Simulation summary

Within HLE16, K3Ag2AuCl6 (C2/m) is found to have an average high-frequency dielectric constant of 1.942 and a polarization-averaged long-wavelength refractive index of 1.393.